Simulation summary

| compound | space group | theory | enthalpy of formation [eV per atom] |
|---|---|---|---|
| Zr<sub>6</sub>RuPt<sub>2</sub>Si<sub>6</sub> | Immm | r²SCAN | -1.05 |